With DFT-HSE06, we obtain for In2TiTa2Se6 (C2/m, no. 12) a calculated E_gap with SO coupling of 0.00 eV.